Computed values

Within DFT-r2SCAN, MnWN2 (space group Pbcm) is found to have a modulus of elasticity in shear of 129 GPa and a tensile modulus of 333 GPa.

CsAg3O4 (space group P4/mmm) was studied in DFT-r2SCAN, where its modulus of elasticity in shear equals 17 GPa and its tensile modulus equals 44 GPa.

Within DFT-r2SCAN, YbMgIn (space group P-62m) is found to have a modulus of elasticity in shear of 24.8 GPa and a tensile modulus of 62 GPa.

Within DFT-r2SCAN, sodium peroxide (space group P-62m) is found to have a modulus of elasticity in shear of 35.1 GPa and a tensile modulus of 87 GPa.

RbHgScF6 (space group Pmmm) (treated as non-magnetic) was studied in r2SCAN+rVV10, where its modulus of elasticity in shear equals 24.8 GPa and its tensile modulus equals 66.4 GPa.

NaAu2AsP2 (space group C2/c) was studied in r2SCAN+rVV10, where its modulus of elasticity in shear equals 22.5 GPa and its tensile modulus equals 60.1 GPa.

Within DFT-r2SCAN, HgPtS2 (space group P2_1/c) is found to have a modulus of elasticity in shear of 23 GPa and a tensile modulus of 61 GPa.

V4AlGeC2 (space group P-6m2) was studied in DFT-r2SCAN, where its modulus of elasticity in shear equals 129 GPa and its tensile modulus equals 315 GPa.

NbNiSi (space group Pnma) was studied in DFT-r2SCAN, where its modulus of elasticity in shear equals 104 GPa and its tensile modulus equals 270 GPa.

Within DFT-r2SCAN, SrRu2P2 (space group I4/mmm) is found to have a modulus of elasticity in shear of 54 GPa and a tensile modulus of 136 GPa.

Within DFT-r2SCAN, BaCoAl4Si2 (space group P4/mmm) is found to have a modulus of elasticity in shear of 59 GPa and a tensile modulus of 146 GPa.

Within DFT-r2SCAN, Ti2NbB6 (space group P6/mmm) (treated as non-magnetic) is found to have a modulus of elasticity in shear of 251 GPa and a tensile modulus of 575 GPa.

ScCu2Si2 (space group I4/mmm) was studied in DFT-r2SCAN, where its modulus of elasticity in shear equals 75 GPa and its tensile modulus equals 189 GPa.

Within DFT-r2SCAN, NaIr2Si2 (space group I4/mmm) (no spin) is found to have a modulus of elasticity in shear of 65 GPa and a tensile modulus of 169 GPa.

MgNi2H3 (space group Cmce) was studied in DFT-r2SCAN, where its modulus of elasticity in shear equals 63 GPa and its tensile modulus equals 163 GPa.

Within DFT-r2SCAN, MoGeSi (space group I4mm) is found to have a modulus of elasticity in shear of 172.9 GPa and a tensile modulus of 401 GPa.